First-principles data

At the r²SCAN level, F at the Ir/TiN coincidence phase boundary with (111) planes facing each other and Ti-terminated TiN (optimal segregation site, A = 1.02 nm² per solute, coincidence lattice of 16:13 surface meshes, azimuthal rotation 13.9°, TiN strained by 0.8% and 0.8%) (remark: an idealized interface, with no sites tried inside the TiN) shows a d$_{min}$(F-Ti) at the F solute of 1.96 angstrom, a d$_{min}$(F-N) at the F solute of 2.38 angstrom, a d$_{min}$(F-Ir) at the F solute of 2.61 angstrom, a Bader partial charge of the F impurity atom of -0.79 e and a Voronoi polyhedral volume of the F solute atom of 10.1 Å^3. According to transition-state theory on r2SCAN+rVV10, the reaction N-H* + HfCp(NMe2)3 → N-Hf(C5H5)(NMe2)2* + HNMe2 (HfCp(NMe2)3 = (cyclopentadienyl)tris(dimethylamido)hafnium) at a full inhibitor layer of butylamine (bound by BuNH2 → C4H11N*; 1.7 per nm²) on NH$_{2}$/NH-terminated amorphous Si$_{3}$N$_{4}$ (4.3 NH$_{2}$/nm², 4.3 NH/nm²) (lateral cell area 1.16 nm², under 10 Pa of gas) (remark: not checked against measurements; a spectator ligand has slipped on or left its metal; an unconfirmed saddle; its edge-sharing tetrahedra may be unusually reactive; one patch of a glass that a learned potential made; the separated products may be too high; the slab has a lower form; with estimated vibrations) has a log10(net TOF / s⁻¹) at 150 °C, without competing reactions of -5.6, a log10(net TOF / s⁻¹) at 250 °C, without competing reactions of -5.4 and a log10(net TOF / s⁻¹) at 350 °C, without competing reactions of -5.3. At the ωB97M-V//PBE0-D3(BJ) level, the gas-phase reaction Rh(acac)3 + HF → RhF(acac)2 + Hacac (acac: acetylacetonato) (remark: not checked against measurements; the saddle lies below the separated products; the barrier from the reactants' complex may be much higher) shows an enthalpy of activation at 298 K (one step, relative to separated reactants) of 93.0 kJ mol⁻¹, a G$_{TS}$ − ΣG(separated reactants) at 298 K and 1 bar, one step of 131 kJ mol⁻¹, a G$_{TS}$ − ΣG(separated reactants) at 500 K and 1 bar, one step of 158 kJ mol⁻¹ and a G$_{TS}$ − ΣG(separated reactants) at 700 K and 1 bar, one step of 185 kJ mol⁻¹. According to DD-PBE0, nitrogen substituting for oxygen in amorphous indium gallium zinc oxide (In:Ga:Zn = 3:1:2) (original local environment of the O site: 1 Ga at 1.85 Å, 2 Zn at 2.02 and 2.05 Å, 1 In at 2.11 Å) (remark: a learned potential made the glass; not checked against measurements, and a related check on crystals missed; a single hole may be bound too weakly; one site in one model) has an E$_{c}$ − ε(0/1−) of 1.08 eV and an ε(0/1−) − E$_{v}$ of 1.85 eV. According to r2SCAN+rVV10//rev-vdW-DF2, Mo(CH2CCH2)Cp(CO)2 adsorbed on Mo(321) (remark: the same calculation in rev-vdW-DF2 missed its lab check) has a formation energy ΔE$_{f}$ with respect to solid molybdenum and gaseous CH$_{4}$, H$_{2}$O and H$_{2}$ of 8.00 eV. According to RPBE on r2SCAN geometries, copper replacing titanium in hexagonal pentatitanium trisilicide (space group P6$_{3}$/mcm) (lowest of the nonequivalent sites, elemental-reference or zero-vacancy-energy bounds for the rich limits, equilibrium with other compounds disregarded) (remark: not checked against measurements) has a dissolution energy of Cu from bulk Cu (Ti-rich) of 1.61 eV and a dissolution energy of Cu from bulk Cu (Si-rich) of 0.41 eV. At the PBE0-D3(BJ)//ωB97X-D3(BJ) level, gaseous Ta(OH)4 (name: tetrahydroxotantalum) (remark: not checked against measurements) shows a vertical ionisation energy (VIE) of 6.88 eV, a first adiabatic ionization energy of 5.18 eV, an EA_adiab of 0.55 eV and a vertical detachment energy of the anion of 1.24 eV. At the r2SCAN+rVV10 level, ZnEt2 adsorbed on Ru(0001), with a full layer of H in fcc hollows (coverage 0.63 per nm², intact) shows a closest nonbonded contact between adsorbate Zn and surface Ru of 3.77 angstrom. According to r2SCAN on r2SCAN+rVV10 geometries, a C atom (in C2H6Al; bonded to 3 H and Al, and to Rh of the surface) of reacted AlHMe2 (split into C2H6Al (on Rh) and H (on Rh)) on clean Rh(111) (adsorption density 1.01 nm⁻²) (remark: other products may be lower) has a Bader charge on C in the ground state of -0.34 e, a QTAIM charge of C in the presence of the core hole, including the hole's charge of -1.21 e and an increase in the adsorbate's Bader electron population with the core hole (an overestimate of the charge transfer) of 0.68. At the r²SCAN level, one extra La atom in 7% F fluorosilicate glass (SiOF) (in charge state +1, mean value across supercells) (remark: the glass is a bond-switching model) shows a q$_{Bader}$(La) at the starting point of migration of 2.25 e, a net spin moment at the start of migration of 0 Bohr magnetons, a distance between La and the closest neighboring atom in the initial configuration for migration of 2.06 angstrom and a host strain energy at the start of the migration path of 9.40 eV. At the r2SCAN+rVV10 level, polar o-ZrO$_{2}$ with 6.25% of the cations replaced by Sc and 1.56% of the O sites left vacant as compensation (in-plane lattice fixed to the polar phase's (111) plane at +1% biaxial strain, most stable orientation of this phase, one Zr$_{30}$Sc$_{2}$O$_{63}$ special quasirandom structure) shows an average volume per cation of 34.27 Å^3 and an average in-plane stress (positive = tensile, negative = compressive) of 3.2 GPa. According to transition-state theory on r2SCAN+rVV10, one H2O molecule on free-standing pristine monolayer InSe (remark: not checked against measurements; bonds of the sheet break open; rough, by a factor of ten or more; no tunnelling) has a log10 of the number of permeation-barrier crossings per pore per second from feed gas at 1 bar and 25 °C of -23.7, a log10(A/s⁻¹) for barrier crossing through the sheet, per pore, from the gas at 1 bar and 25 °C of 4.1, a log10 of the number of permeation-barrier crossings per pore per second from feed gas at 1 bar and 400 °C of -8.0 and a log10(A/s⁻¹) for barrier crossing through the sheet, per pore, from the gas at 1 bar and 400 °C of 4.3. At the rev-vdW-DF2//r2SCAN+rVV10 level, the reaction GeH4(g) → GeH3* + H* (dissociative adsorption; GeH3 goes to the P atom and H to the Ge atom) at the two atoms of one dimer (bare Ge and bare P) on unpassivated, adsorbate-free Ge(001) surface, 2×1 (2.56 nm² surface cell) (remark: r2SCAN+rVV10 missed its lab check on barriers) shows an activation energy with respect to the adsorbed reactant of 0.53 eV, a relative energy of the transition state (zero = separated reactants) of 0.26 eV and a reverse reaction barrier of 1.39 eV. According to LDA, titanium-doped tetragonal-phase Hf$_{0.5}$Zr$_{0.5}$O$_{2}$ (P42/nmc), doping level 6.25% of cation sites (in-plane lattice fixed to the polar phase's (001) plane at -2% biaxial strain, most stable orientation of this phase, one Hf$_{15}$Zr$_{15}$Ti$_{2}$O$_{64}$ special quasirandom structure) (remark: the same calculation in r2SCAN+rVV10 missed its lab check; functionals disagree widely) has an orientationally averaged static dielectric constant, clamped cell of 40.0, a static permittivity normal to the film at fixed strain, with its fourfold axis in the film's plane of 50.8, a smallest principal component of the clamped static dielectric tensor of 20.9, a middle principal static relative permittivity at fixed strain of 44.2 and a highest principal static relative permittivity at constant strain of 55.0. At the r2SCAN + T-matrix and Boltzmann transport level, scandium on a lattice site in diamond cubic silicon (space group Fd-3m) (-1 charge state, excluding phonon scattering by free carriers) (remark: this method missed its lab check on dopants that give free carriers; rough, as it's largely extrapolated to long waves; its structure depends on the supercell's size) shows a phonon thermal conductivity at room temperature and a defect density of 1 × 10²¹ cm⁻³ of 22.8 W m-1 K-1. According to ωB97M-V//ωB97X-D3(BJ), the gas-phase dissociative ionization e⁻ + MoCp2Cl → MoCpCl + Cp⁺ + 2 e⁻ (remark: not checked against measurements) has a thermochemical onset at 0 K of 11.93 eV. According to ωB97X-D3(BJ), the gas-phase oxidative addition Pt(CH3)2 + HI → PtH(CH3)2I has a q(Pt) (Hirshfeld, product) of 0.37 e. At the scalar-relativistic r2SCAN level, a single gas-phase pair of neutral Sr atoms (lowest electronic state found, unrestricted calculation) (remark: spin-contaminated, so the true ground state's may differ) shows a net number of unpaired spins at a separation of 0.3 Å of 0.00, a net number of unpaired spins at a separation of 1.2 Å of 0.00, a net number of unpaired spins at a separation of 1.3 Å of 0.00, a net number of unpaired spins at a separation of 1.4 Å of 0.00, a net number of unpaired spins at a separation of 3 Å of 0.00 and a net number of unpaired spins at a separation of 3.25 Å of 0.00. At the PBEsol (partly with r2SCAN force constants) + T-matrix and Boltzmann transport level, magnesium on a lattice site in cubic diamond (carbon) (net charge: +1, unpaired electrons: 3, free-carrier scattering omitted) (remark: the same calculation in r2SCAN missed its lab check on dopants that give free carriers; leaves out scattering by the defect's spin or reorientation; rough, as it's largely extrapolated to long waves; from a small supercell, whose images affect the defect strongly) shows a phonon thermal conductivity at room temperature and a defect density of 1 × 10²¹ cm⁻³ of 189 W m-1 K-1. According to HSE06, B2 CaCd (space group Pm-3m) (r2SCAN structure) has a ρ₀λ product (constant mean free path approximation) of 10.4 ×10⁻¹⁶ Ω m². According to ωB97M-V//ωB97X-D3(BJ), the gas-phase dissociative ionization e⁻ + SiOF(OH) → SiF(OH) + O⁺ + 2 e⁻ (remark: not checked against measurements) has a thermochemical onset at 0 K of 19.14 eV. At the transition-state theory on r2SCAN+rVV10 level, the reaction [C2H3O2]* + HfCp2Cl2 → Cl* + [C2H3O2]Hf(C5H5)2Cl* (HfCp2Cl2 = dichlorobis(cyclopentadienyl)hafnium) at a full inhibitor layer of acetic acid (bound by AcOH → C2H3O2* + ½ H2; 7.4 per nm²) on clean W(110) (lateral cell area 1.48 nm², under 10 Pa of gas) (remark: not checked against measurements; from a constrained structure, not a true saddle; the final products' energy is unknown; with estimated vibrations) shows a log10(net TOF / s⁻¹) at 150 °C, without competing reactions of -59.9, a log10(net TOF / s⁻¹) at 250 °C, without competing reactions of -48.8 and a log10(net TOF / s⁻¹) at 350 °C, without competing reactions of -41.2. At the harmonic transition-state theory on r2SCAN+rVV10//rev-vdW-DF2 level, the step in which adsorbed RhCl(PF3)2 and adsorbed AlI2 react to give adsorbed Rh(PF3)2 and adsorbed AlClI2 on Al/Rh-terminated RhAl(110) (remark: the same calculation in rev-vdW-DF2 missed its lab check on barriers; a pose with a barely broken bond is lower; only an estimate, as no saddle converged) shows a log10(k$_{rev}$/s⁻¹) at 300 °C, per site at unit coverages of 5.5. According to LAK + Landauer transport, the S-substituted Σ5 (310)[001] STGB (Al site) of CsCl-type NiAl (solute coverage 3.86 atoms/nm²) (remark: the same calculation in r2SCAN missed its lab check on pure metals' clean boundaries; the solute changed the boundary's structure; may not be converged) has a ΔRA relative to the clean boundary of 1.04 fΩ m², a Sharvin-corrected specific resistance of 1.64 fΩ m², a mean electron reflection probability of 62.0 % and a specific Landauer conductance (per unit area) of 0.3788 ×10¹⁵ S/m². At the HSE06 level, V_N near the interfaces of Si$_{3}$N$_{4}$ on polar-terminated GaN (Si$_{3}$N$_{4}$/GaN interface #2 (N-polar, (000-1)), 4.0 Å on the amorphous Si$_{3}$N$_{4}$ side, bonded to 3 Si) (remark: one site in one model; the defect moves or rebonds away from this site; this method missed its lab check) shows a (+1/-1) charge transition level above the VBM of GaN of 3.14 eV, an E$_{C}$ − E$_{t}$ (+1/-1, GaN) of 0.07 eV, a thermodynamic transition level ε(+1/-1) relative to the valence band maximum of amorphous Si$_{3}$N$_{4}$ of 2.75 eV and a thermodynamic transition level (+1/-1), energy below the conduction band minimum of amorphous Si$_{3}$N$_{4}$ of 1.70 eV. According to r2SCAN-D4//ωB97X-D3(BJ), AsBr2⁻ formation by electron attachment to gas-phase AsOBr2 with loss of a neutral oxygen atom (remark: not checked against measurements; a ground state's spin is unsure) has a thermochemical onset at 0 K of 1.83 eV. According to rev-vdW-DF2, an ordered monolayer of the phosphonic acid C4H11O3P (R-PO(OH)2 → RPO3H* + ½ H2, R = butyl) on bare Cu(100) (5.26 molecules per nm², 2 per cell) (remark: this kind of calculation missed its lab check; such tilts were far too large; a proton has passed between the heads, so the equation gives their average form) has a mean tilt angle θ of the tails relative to the surface normal of 14.5 deg. At the r2SCAN on r2SCAN+rVV10 geometries level, a surface Hf atom (bonded to 6 O, and to N of the adsorbate; 3.3 Å below the adsorbate-free surface's top heavy atom) beside intact adsorbed NF3 on amorphous HfO$_{2}$ surface with OH at an areal density of 6.7 nm⁻² (adsorption density 0.84 nm⁻²) (remark: one small patch, and a learned potential made the glass) shows a Bader charge on Hf in the ground state of 2.60 e and a QTAIM charge of Hf in the presence of the core hole, including the hole's charge of 2.74 e. According to r2SCAN+rVV10, the Ir/o-HfO$_{2}$/Ir stack in short circuit ((001)-oriented Pca2_1 film, (111)-oriented metal) (single-domain film of 8 cation layers, sharp interfaces, fcc Ir electrodes strained to the film lattice, P relative to cubic fluorite) (remark: not checked against measurements) has a min. principal electrode strain for lattice matching to the film (tensile > 0) of -4.0 % and a first principal strain ε$_{1}$ of the electrode lattice-matched to the film (tension positive) of 6.4 %. According to PW6B95-D3(BJ)//ωB97X-D3(BJ), an intermediate of the gas-phase ligand exchange HfI4 + AlH(CH3)2 → HfHI3 + Al(CH3)2I (singlet, with both the old and the new bonds) (remark: not checked against measurements) has an enthalpy at 298 K with respect to the infinitely separated reactants of -103.8 kJ mol⁻¹. At the r²SCAN level, a Ga atom (bonded to 4 O at 1.79 to 1.90 Å) in InGaZnO$_{4}$ in the amorphous phase (defect-free, melt-quenched sample 4) (remark: such values missed their lab check; a learned potential made the glass) shows a ⁷¹Ga quadrupolar coupling constant C_Q of -24.3 MHz and an asymmetry parameter of the nuclear quadrupole interaction of 0.30. According to r2SCAN with semicore states, a Zn atom (bonded to 4 O at 1.87 to 2.13 Å) in amorphous InGaZnO_x (In/Ga/Zn molar ratio 2/1/2) (defect-free, melt-quenched sample 2) (remark: such values missed their lab check; a learned potential made the glass) has an electric quadrupole interaction constant C_Q(⁶⁷Zn) of -30.8 MHz.